First-principles data

formula  symmetry  case  method  distance from As to Ga (the 2 nearest Ga) [Å]  stretching force constant between As and Ga (the 2 nearest Ga) [eV/Å²]  distance from As to Ga (the 3rd to 4th nearest Ga) [Å]  stretching force constant between As and Ga (the 3rd to 4th nearest Ga) [eV/Å²]
alpha-Ga2O3  #167  substitutional As impurity at the O site (As_{O}), q = -1  HSE06  2.20  17.0  2.26  13.4